{"compound": "Rb2IF", "space_group": "P4/nmm", "method": "r²SCAN+rVV10", "formation enthalpy [eV per atom]": -2.31}
{"compound": "InPt2RhBa8", "space_group": "P2/m", "method": "r2SCAN", "formation enthalpy [eV per atom]": -0.47}
{"compound": "ZnCuTi", "space_group": "P-6m2", "method": "r2SCAN", "formation enthalpy [eV per atom]": -0.16}
{"compound": "Ca2NiRh4As3", "space_group": "P-4m2", "method": "r2SCAN", "formation enthalpy [eV per atom]": -0.76}